CC(O)O/Ir(100) by rev-vdW-DF2 -> shortest bond from adsorbate C to surface Ir 2.08 Å, shortest bond from adsorbate O to surface Ir 2.05 Å, C-C bond length within the adsorbate 1.52 Å, longest C-O bond length within the adsorbate 1.35 Å
Si(001) with an overlayer of SiO₂ (model 3), added B atom (bonded to 3 Si at 1.95 to 2.01 Å; 1.1 Å into the Si from the interface) at a Si dangling bond (backed by three Si, a centre of the Pb family) with B in place of the Si (charge -1; spin moment 1 μB; 1.1 Å into the Si from the interface) in a stack by DFT-HSE06 (remark: one small model of the interface) -> intrinsic-atomic-orbital (IAO) charge of B (ground state) -0.82 e
wurtzite CdSe (P63mc), Pd on Cd's site by r²SCAN+rVV10 -> Bader charge of the Pd atom (defect charge 0) 0.32 e, Bader charge of the Pd atom (defect charge -1) 0.17 e
HF-mediated Si–O bond scission in the SiO₂ model cluster SiF₃-OSi(OH)₃ in water, 6 added explicit waters, c(etchant) = 1 mol/L, along the associative path by LC-ωPBE-D3(BJ)/SMD//B3LYP-D4 (remark: this method missed its lab check) -> Gibbs energy of the third intermediate relative to the separated reactants (adduct, 25 °C) -9.6 kJ/mol, Gibbs energy of the fourth transition state relative to the separated reactants (Si-O breaks and H transfer, 25 °C) 15.6 kJ/mol, Gibbs energy of the product complex relative to the separated reactants (25 °C) 3.8 kJ/mol